First-principles data

| compound | case | theory | remark | result |
|---|---|---|---|---|
| a-SiO2 with OH coverage of 4.1 nm⁻² | C atom (in C6H16NSi; bonded to 2 H, N and C; one of 2 alike) of the adsorbed product of the step O-H* + SiMe3(NEt2) → O-SiMe2(NEt2)* + CH4, adsorption density 0.69 nm⁻² | HSE06 ΔSCF on r2SCAN+rVV10 geometries | not checked against measurements; one small patch, and a learned potential made the glass; the surface is metastable, as it has a lower form; the product may have lower forms | core-level C 1s binding-energy shift (relative to C bonded to 2 H, N and C in gaseous SiMe3(NEt2)) -0.04 eV |
| wurtzite GaN | pair made of a Si dopant on a Ga site and a Fe dopant on a Ga site, charge +1, spin 5/2, about C1 symmetry, nucleus: Ga with 4 N at 1.94 to 1.96 Å, 3.2 Å from the atom with the most spin | PBEsol on HSE06 geometries | - | integrated spin magnetization in the atom's Voronoi volume 0.014 electrons |
| hydroxylated m-HfO2(-111) surface with 2.3 nm⁻² terminal and 2.3 nm⁻² bridging OH | reaction O-H* + MgCp2 → O-Mg(C5H5)* + CpH (first ligand exchange), cell area 1.31 nm² | HSE06-D3(BJ)//r2SCAN+rVV10 | other bonds change too | calculated transition-state bandgap of the thin slab with surface states included 4.43 eV |
| (2×1)-reconstructed Si(100) surface with one Si–NH2 and one Si–H per dimer, all Si–NH2 on the same side of the row | I atom (no bond to the surface; accepting 2 H bonds from N) of reacted SiH2I2 (split into H2ISi (on N) and I (with no bond to the surface)), adsorption density 0.85 nm⁻² | r2SCAN+rVV10 | other products may be lower | length of the shortest hydrogen bond accepted from N (H to acceptor) 2.43 Å; Δz above the uppermost heavy atom of the adsorbate-free surface 0.6 Å |